Cu3GaAl8O15 in P1; r²SCAN (remark: or more); hole mass in the heaviest direction 50 mₑ
NaLi5MgTe4 in R3m, rhombohedral; r²SCAN (remark: or more); hole mass in the heaviest direction 50 mₑ
Pb(SO4)F2 in P21/c, monoclinic; r²SCAN+rVV10 (remark: or more); hole mass in the heaviest direction 50 mₑ